Calculated properties

Compound & System & Theory & Remark & Base-10 logarithm of the equilibrium fractional coverage of the intact adsorbate at 250 °C, without reactions \\
\hline
Cu(111) (clean surface) & bis(ethylcyclopentadienyl)ruthenium adsorbed on a full inhibitor layer of butylsilane (bound by SiH3(nBu) → SiC4H11* + ½ H2; 6.1 per nm²), less one molecule per cell,, supercell area 1.48 nm², p_gas = 10 Pa & transition-state theory on r2SCAN+rVV10 & not checked against measurements; with estimated vibrations & -7.0 \\
OH-terminated a-HfO2 (6.7 groups/nm²) with WCl5 dissociatively chemisorbed as WCl4* + Cl* & H2 adsorbed, supercell area 1.19 nm², p_gas = 10 Pa & transition-state theory on ωB97M-V//r2SCAN+rVV10 & not checked against measurements; one patch of a glass that a learned potential made & -8.1 \\
Ir(111) (clean surface) & MoF6 adsorbed, supercell area 1.02 nm², p_gas = 10 Pa & transition-state theory on optB88-vdW//r2SCAN+rVV10 & not checked against measurements; the adsorbed molecule has a nearly broken bond & -9.3 \\
Cl/NH-terminated β-Si3N4(0001) (6.0 Cl nm⁻², 6.0 NH nm⁻²) & RuO4 adsorbed, supercell area 1.50 nm², p_gas = 10 Pa & transition-state theory on optB88-vdW//r2SCAN+rVV10 & not checked against measurements & -8.7 \\